Simulation summary

Within one-shot HSE06 on r2SCAN+rVV10 orbitals and geometries, an unsupported (011) nanosheet comprising 8 cationic layers of orthorhombic Pca21-HfO$_2$ (polar axis: c, positive face: 1 × (O → N) per cell, negative face: 1 × (O → F) per cell, cell area: 37 Å²) (remark: not checked against measurements; the k-mesh can miss a band edge) is found to have an E$_{ea}$ relative to the bulk conduction-band edge (positively polarised face) of 0.94 eV and an electron affinity from the bulk CBM at the negative polar surface of 1.12 eV.
a substrate-free Hf$_{0.5}$Zr$_{0.5}$O$_2$ film 5 cation layers thick, cut parallel to the (111) plane of the monoclinic P21/c crystal (plane-by-plane Hf/Zr alternation, 1 × (3 O exchanged for 2 N) per surface, cell area 49 Å²) was studied in one-shot HSE06 on r2SCAN+rVV10 orbitals and geometries (remark: not checked against measurements; the k-mesh can miss a band edge), where its χ (from bulk CBM, face with higher E$_{vac}$) equals 1.88 eV and its electron affinity (EA) based on the bulk conduction band edge, on the side where the vacuum level is lower equals 1.80 eV.
a free-standing (010) film of 6 cation layers cut from antipolar orthorhombic (Pbca) ZrO2 (indexed on a 10.1 × 5.3 × 5.1 Å cell, in-plane lattice relaxed, with areas as cut, bare) was studied in r2SCAN+rVV10 (remark: not checked against measurements; the k-mesh can miss a band edge), where its E$_{vac}$ − E$_{CBM}$(bulk) averaged over both faces equals 4.60 eV.
a freestanding (001)-oriented brookite (Pbca) TiO$_2$ film 7 cation layers thick (Miller indices referred to a 9.2 × 5.4 × 5.1 Å cell, clean surface) was studied in one-shot HSE06 on r2SCAN+rVV10 orbitals and geometries (remark: not checked against measurements; one-shot gaps come out too wide in this compound; the k-mesh can miss a band edge), where its E$_{vac}$ − E$_{CBM}$(bulk) averaged over both faces equals 3.94 eV.
a free-standing (110)-cut slab of CaF₂-type CeO$_2$ (Fm-3m) containing 8 cation planes (after adsorption of 6 H$_2$O per 42 Å² on each of the two surfaces) was studied in r2SCAN+rVV10 (remark: not checked against measurements; some molecules are loosely bound and turn easily; sensitive to the arrangement of H; the k-mesh can miss a band edge), where its E$_{vac}$ − E$_{CBM}$(bulk) averaged over both faces equals 4.86 eV.